First-principles data

Within DFT-PBEsol, a neutral Mo vacancy (site 3 of 5) in Mo12PtSi3 (space group Pmmm) (32-atom cell, from the pure elements) is found to have a formation energy of 2.9 eV.